Calculated properties

Task: estimate the HSE06 hybrid DFT result for Hᵢ× in ZrTa₂NbN₄ (space group P-6m2) (32-atom cell).
Answer: mean density of states in a window of roughly ±0.4 eV centred on E_F 0.177 states/eV per atom